Simulation summary

r²SCAN+rVV10 run on Pnnm FeP2(010) deposited on C2/c ZnSiO3(110) finished: work of separation (WoS) = 1.05 J/m², shortest interatomic distance across the interface = 1.61 Å, interface dipole = -0.36 eV
r²SCAN+rVV10 with HSE06 band edges run on R-3m BaGeF6(10-10)/I-42m Zr3GeO8(001) finished: valence band offset of the film with respect to the substrate = -2.52 eV, conduction band offset of the film with respect to the substrate = 0.32 eV
r²SCAN run on crystalline Ti3V gate on amorphous ZrO2, with 7 interfacial O atoms per nm² (remark: a learned potential made the glass) finished: work function of the metal surface exposed by separating the interface = 4.227 eV, ideal work of separation with unrelaxed surfaces = 3.853 J/m²
r²SCAN+rVV10 run on P4/mcc TaTe4(110) on P4/mbm Ta3B2(100) finished: work of separation (WoS) = 2.56 J/m², shortest interatomic distance across the interface = 2.39 Å, work function difference (film minus the substrate) = 0.42 eV